First-principles data

Crystal; Symmetry; Case; Functional; Remark; Result
monoclinic HfO2; P21/c; S on O's site next to Y on Hf's site, charge 0, spin 1/2, on the O site with 3 Hf at a mean 2.08 Å, about C1 symmetry, nucleus: O with 3 Hf at 2.06 to 2.24 Å and 1 S at 2.35 Å, 2.35 Å from the atom with the most spin; r²SCAN on HSE06 geometries; "this charge is never the stable one; in a test radical the isotropic part was over 25% off the all-electron value"; "¹⁷O Fermi contact term -65.0 MHz; ¹⁷O anisotropic hfi parameter (A∥ − a)/2 -45.6 MHz"
monoclinic ZrO₂; -; Nb substituting for Zr, charge 0, spin 1/2, about C1 symmetry, nucleus: O with 1 Nb at 2.00 Å and 2 Zr at 2.10 to 2.15 Å, 2.0 Å from the atom with the most spin; HSE06; -; "¹⁷O Fermi contact term 4.16 MHz; ¹⁷O anisotropic hfi parameter (A∥ − a)/2 -3.66 MHz; net spin within the atom's Voronoi cell 0.026 electrons; l = 0 projected spin population in the atom's PAW sphere -0.001 electrons"